Formula, System, Theory, Remark, Result
the aqueous cleavage of the Si-Ge bond of Si(GeH3)(OH)2-GeH3 (a cluster model of SiGe) by water, "4 further explicit waters, in pure water, associative path", ωB97M-V/C-PCM//B3LYP-D4, "this method missed its lab check; in ωB97M-V/SMD it lies below a neighboring minimum, so is no barrier from that side", ΔG(separated reactants → H-transfer TS3) at 25 °C 47.4 kJ/mol
"Si(OSiH3)F2–OSiH3 + H2O (aqueous Si–O cleavage, SiO2 cluster model)", associative reaction in pure water with 2 more waters included explicitly, DLPNO-CCSD(T)/CBS//B3LYP-D4 plus ωB97M-V/SMD solvation, "this method missed its lab check; in ωB97M-V/SMD it lies below a neighboring minimum, so is no barrier from that side", ΔG(separated reactants → H-transfer TS3) at 25 °C 60.1 kJ/mol; G(TS4) − G(separated reactants) for Si-O cleavage at 25 °C 55.3 kJ/mol
H3PO4-promoted Si–N hydrolysis of the silicon nitride model cluster Si(NH2)3-NHSiH3 in water, "3 extra explicit H2O, [etchant] = 1 M, associative pathway", r²SCAN-D4/SMD//B3LYP-D4, "this method missed its lab check; in ωB97M-V/SMD it lies below a neighboring minimum, so is no barrier from that side", ΔG(separated reactants → H-transfer TS3) at 25 °C -57.7 kJ/mol
the aqueous oxidation of the Ge-Ge bond of GeH(GeH3)(OH)-GeH3 (a cluster model of germanium) by H2SO5, "3 further explicit waters, etchant at 1 mol/L, its parts already together, multistep oxidation", ωB97M-V/C-PCM//B3LYP-D4, "this method missed its lab check; probably too high, as this functional overestimates saddles with a long O-O bond", "Gibbs energy of the third transition state relative to the separated reactants (2 Ge-O bonds form, Ge-Ge breaks and O-O breaks, 25 °C) 116.2 kJ/mol"
"reaction SiH(SiH3)2-SiH3 + HF2⁻ (Si-Si cleavage, aqueous, Si cluster model)", "1 additional explicit water molecule(s), etchant 1 mol/L, associative pathway", PBE0-D3(BJ)/SMD//B3LYP-D4, "this method missed its lab check; in ωB97M-V/SMD it lies below a neighboring minimum, so is no barrier from that side; with so few waters the separated reactants lie too high, so the etchant seems too reactive", ΔG(separated reactants → H-transfer TS3) at 25 °C 106.7 kJ/mol
"reaction Si(SiH3)F2-SiH3 + HF2⁻ (Si-Si cleavage, aqueous, Si cluster model)", "1 additional explicit water molecule(s), etchant 1 mol/L, associative pathway", r²SCAN-D4/SMD//B3LYP-D4, "this method missed its lab check; in ωB97M-V/SMD it lies below a neighboring minimum, so is no barrier from that side; with so few waters the separated reactants lie too high, so the etchant seems too reactive", "G_rel of TS3 (forming Si···F bond, 2 H transfers, zero at separated reactants, 25 °C) 39.0 kJ/mol"
Si–N bond cleavage in the silicon nitride cluster model Si(NH2)3-NHSiH3 by HF with H3PO4 in aqueous solution, "3 extra explicit H2O, [preassociated etchant] = 1 M, associative mechanism", r²SCAN-D4/SMD//B3LYP-D4, this method missed its lab check, "Gibbs energy at 25 °C of the third activated complex (formation of the Si–O bond and transfer of hydrogen) taking the separated reactants as zero -55.1 kJ/mol; G(INT3, adduct) − G(separated reactants) at 25 °C -134.9 kJ/mol; Gibbs free energy change at 25 °C from the separated reactants to transition state 4 (H-transfer step) -124.6 kJ/mol"
aqueous Si-O scission with HF as the etching species (SiF3-OSiH3 cluster for SiO2), "6 extra explicit H2O, [etchant] = 1 M, associative pathway", ωB97M-V/SMD//B3LYP-D4, "this method missed its lab check; in ωB97M-V/SMD it lies below a neighboring minimum, so is no barrier from that side", ΔG(separated reactants → H-transfer TS3) at 25 °C -11.5 kJ/mol
"Si-O bond rupture in the Si(C6H5)(OH)2-OSiH3 model cluster by water in aqueous solution, representing a low-k film or a silane monolayer", associative reaction in pure water with 3 more waters included explicitly, ωB97M-V/SMD//B3LYP-D4, "this method missed its lab check; in ωB97M-V/SMD it lies below a neighboring minimum, so is no barrier from that side", ΔG‡ for Si-O cleavage with H transfer via TS3 measured from the separated reactants at 25 °C 80.2 kJ/mol
the aqueous cleavage of the Si-O bond of Si(OSiH3)(OH)2-OSiH3 (a cluster model of SiO2) by water, "4 further explicit waters, in pure water, associative path", r²SCAN-D4/SMD//B3LYP-D4, "this method missed its lab check; in ωB97M-V/SMD it lies below a neighboring minimum, so is no barrier from that side", ΔG(separated reactants → H-transfer TS3) at 25 °C 62.8 kJ/mol
aqueous cleavage of the Si-N bond of Si(SiH3)3-NHSiH3 (a cluster model of silicon-rich nitride) by F⁻, "3 extra explicit H2O, [etchant] = 1 M, associative pathway", ωB97M-V/SMD//B3LYP-D4, this method missed its lab check; the vibrations don't confirm a saddle, ΔG(separated reactants → Si-N cleavage TS3) at 25 °C 74.0 kJ/mol
H3O⁺-assisted cleavage of the Si–O bond by H3PO4 in water for the SiF3-OSi(OH)3 cluster model of SiO2, "3 extra explicit H2O, [preassociated etchant] = 1 M, associative mechanism", ωB97M-V/C-PCM//B3LYP-D4, "this method missed its lab check; in ωB97M-V/SMD it lies below a neighboring minimum, so is no barrier from that side; a structure keeps a stray imaginary mode; the vibrations don't confirm a saddle", ΔG(separated reactants → H-transfer TS3) at 25 °C 56.4 kJ/mol
"aqueous cleavage of the Si-H bond of Si-H at a corner of a ten-atom cage cut from silicon and capped with H, as on a (111) face (a cluster model of silicon) by water (helped by NH3)", "3 extra explicit H2O, [etchant] = 1 M, associative pathway", ωB97M-V/SMD//B3LYP-D4, "this method missed its lab check; in ωB97M-V/SMD it lies below a neighboring minimum, so is no barrier from that side", ΔG(separated reactants → H-transfer TS3) at 25 °C 98.3 kJ/mol
HF2⁻-induced splitting of the Si–Si linkage in SiH(OH)2-SiH3 (a molecular model of silicon) in water with NH4⁺ present, "3 extra explicit H2O, [preassociated etchant] = 1 M, associative mechanism", LC-ωPBE-D3(BJ)/SMD//B3LYP-D4, "this method missed its lab check; in ωB97M-V/SMD it lies below a neighboring minimum, so is no barrier from that side", Gibbs free energy of TS3 (3 H transfers) relative to the separated reactants at 25 °C 54.0 kJ/mol
aqueous hydrolysis of the silicon–nitrogen bond by H2O in silicon nitride modeled as the SiF3-NHSiH3 cluster, "1 further explicit water, in pure water, associative path", ωB97M-V/C-PCM//B3LYP-D4, "this method missed its lab check; no saddle was found, so a constrained structure stands in for it", ΔG(separated reactants → Si-N cleavage TS3) at 25 °C -10.4 kJ/mol
scission of the Si-N bond of Si(NHSiH3)(OH)2-NHSiH3 (a Si3N4 model cluster) by HF2⁻ in aqueous solution, "3 extra explicit H2O, [etchant] = 1 M, associative pathway", PBE0-D3(BJ)/SMD//B3LYP-D4, this method missed its lab check, ΔG(separated reactants → Si-N cleavage TS3) at 25 °C 15.6 kJ/mol
aqueous Si-Si cleavage reaction between HF and the SiF3-Si(OH)3 cluster model of silicon, "3 extra explicit H2O, [etchant] = 1 M, associative pathway", r²SCAN-D4/SMD//B3LYP-D4, "this method missed its lab check; in ωB97M-V/SMD it lies below a neighboring minimum, so is no barrier from that side", ΔG(separated reactants → H-transfer TS3) at 25 °C 58.8 kJ/mol
"aqueous Si(OSiH3)F2-OSiH3 + HF2⁻ reaction (Si–O cleavage, SiO2 cluster model)", "2 extra explicit H2O, [etchant] = 1 M, associative pathway", PBE0-D3(BJ)/SMD//B3LYP-D4, "this method missed its lab check; in ωB97M-V/SMD it lies below a neighboring minimum, so is no barrier from that side", ΔG(separated reactants → H-transfer TS3) at 25 °C 26.6 kJ/mol